DFT results

- Rn (space group Im-3m): HSE06+D3 cell volume per atom 77 A^3/atom
- C1 Lu4 S1 Se1 (space group Imma): PET-MAD-S 1.6 (machine-learned potential) lowest zone-center optical phonon frequency (negative if imaginary) 72.92 1/cm